Simulation summary

Zr3AuZn2 (P4/mmm)
functional: DFT-PBEsol
density of states N(E) averaged over approximately E_F ± 0.2 eV: 0.725 states/eV per atom
direction-averaged ω_p: 3.384 eV
ab-plane unscreened plasma frequency: 3.501 eV
intraband plasma energy for polarisation parallel to the c axis: 3.138 eV
orientation-averaged ρλ product: 16.09 10⁻¹⁶ Ω m²
ρ_0λ within the basal plane: 14.75 10⁻¹⁶ Ω m²

TiNiB (#63)
functional: BEEF-vdW
density of states N(E) averaged over approximately E_F ± 0.2 eV: 0.608 states/eV per atom

L12 FePt3 (Pm-3m), +0.8% biaxial strain in the (001) plane
functional: DFT-r2SCAN
remark: not the ground state
density of states N(E) averaged over approximately E_F ± 0.2 eV: 0.716 states/eV per atom
mean Fermi speed: 4.280 10⁵ m/s
spin polarization near the Fermi level: -24.58 %
highest spin magnetic moment among all atomic sites: 3.581 μ_B
elastic strain energy: 1.432 meV/atom
average of the two in-plane principal stresses (tension taken as positive): 2.067 GPa
experiment: unstrained FePt3 (Pm-3m): ordered moment 3.3 μB (for Fe)

HfMnPt2 (#139)
functional: AM05
density of states N(E) averaged over approximately E_F ± 0.2 eV: 0.683 states/eV per atom
mean Fermi speed: 4.112 10⁵ m/s
spin polarization near the Fermi level: -49.01 %
highest spin magnetic moment among all atomic sites: 3.442 μ_B

Ba2ZrFeO6 (#225)
functional: DFT-HSE06
density of states N(E) averaged over approximately E_F ± 0.2 eV: 0.125 states/eV per atom
spin polarization near the Fermi level: 100 %
highest spin magnetic moment among all atomic sites: 3.778 μ_B

Cu2HfP2 (P-3m1), at 4 GPa
functional: DFT-PBEsol
density of states N(E) averaged over approximately E_F ± 0.2 eV: 0.128 states/eV per atom

YMo5 (#123), lattice fixed to that of ScMo5
functional: TPSS
density of states N(E) averaged over approximately E_F ± 0.2 eV: 0.745 states/eV per atom

TiCuGe (#189)
functional: LAK
density of states N(E) averaged over approximately E_F ± 0.2 eV: 0.773 states/eV per atom

Hf4CN3 (#164), lattice fixed to that of Nb4CN3
functional: DFT-r2SCAN
density of states N(E) averaged over approximately E_F ± 0.2 eV: 0.253 states/eV per atom

YbNi4Cd (#216), biaxially strained by -1% in the (111) plane
functional: DFT-HSE06
density of states N(E) averaged over approximately E_F ± 0.2 eV: 0.549 states/eV per atom
elastic strain energy: 1.909 meV/atom
average of the two in-plane principal stresses (tension taken as positive): -2.297 GPa

TiWTaC3 (#44)
functional: DFT (LDA)
density of states N(E) averaged over approximately E_F ± 0.2 eV: 0.348 states/eV per atom

Au2Te2S (#12)
functional: N12
density of states N(E) averaged over approximately E_F ± 0.2 eV: 0.254 states/eV per atom

Cu3PtGa4 (#123), lattice fixed to that of Ir3PtGa4
functional: HISS+SOC
density of states N(E) averaged over approximately E_F ± 0.2 eV: 0.242 states/eV per atom

CuSnGe2O6 (#146)
functional: rVV10
density of states N(E) averaged over approximately E_F ± 0.2 eV: 0.554 states/eV per atom
arithmetic mean of the Voigt and Reuss shear moduli: 36.45 GPa
Young's modulus E in the Hill approximation: 96.28 GPa
elastic constant C11: 240.1 GPa
elastic constant C12: 99.55 GPa
elastic constant C13: 51.07 GPa

HfZrCoNi (#38)
functional: AM05
density of states N(E) averaged over approximately E_F ± 0.2 eV: 0.808 states/eV per atom
mean Fermi speed: 2.963 10⁵ m/s

Ta3Mn2 (#166)
functional: DFT-PBEsol
density of states N(E) averaged over approximately E_F ± 0.2 eV: 0.589 states/eV per atom
arithmetic mean of the Voigt and Reuss shear moduli: 88.79 GPa
Young's modulus E in the Hill approximation: 236.8 GPa
elastic constant C11: 348.9 GPa
elastic constant C12: 187.7 GPa
elastic constant C13: 184.8 GPa

nickel diselenide (#164), biaxially strained by -2.4% in the (0001) plane
functional: vdW-DF-cx
density of states N(E) averaged over approximately E_F ± 0.2 eV: 0.546 states/eV per atom
mean Fermi speed: 4.963 10⁵ m/s
elastic strain energy: 10.77 meV/atom
average of the two in-plane principal stresses (tension taken as positive): -4.079 GPa

dicobalt silicide (#225), biaxially strained by +2% in the (001) plane
functional: DFT-r2SCAN
density of states N(E) averaged over approximately E_F ± 0.2 eV: 1.238 states/eV per atom
mean Fermi speed: 2.985 10⁵ m/s
spin polarization near the Fermi level: -64.91 %
highest spin magnetic moment among all atomic sites: 0.619 μ_B
elastic strain energy: 6.938 meV/atom
average of the two in-plane principal stresses (tension taken as positive): 4.833 GPa

Hf2V2W3 (#166)
functional: DFT-r2SCAN
density of states N(E) averaged over approximately E_F ± 0.2 eV: 1.096 states/eV per atom

HfSe (#194)
functional: SCAN
density of states N(E) averaged over approximately E_F ± 0.2 eV: 0.270 states/eV per atom
mean Fermi speed: 5.327 10⁵ m/s

WTi3N4 (#35), lattice fixed to that of WMo3N4
functional: DFT-r2SCAN
density of states N(E) averaged over approximately E_F ± 0.2 eV: 0.447 states/eV per atom

WMo5 (P-3m1)
functional: OFR2
density of states N(E) averaged over approximately E_F ± 0.2 eV: 0.577 states/eV per atom

ScRhCuSi (F-43m)
functional: LAK
density of states N(E) averaged over approximately E_F ± 0.2 eV: 0.507 states/eV per atom
mean Fermi speed: 4.499 10⁵ m/s

Ti5Ru (#65), [100] axis strained uniaxially by +1%
functional: optB86b-vdW
density of states N(E) averaged over approximately E_F ± 0.2 eV: 1.282 states/eV per atom